First-principles data

- Ga$_3$AlPN$_2$As (No. 6): LDA ΔE$_{mix}$ vs. Pm Ga$_3$AlP$_3$As and Pm Ga$_3$AlN$_3$As 15.46 meV/atom